Calculated properties

[WC] YInAlN3 [P3m1], -3% biaxial strain in the (0001) plane, other dimensions held: electron effective mass = 0.43 m_e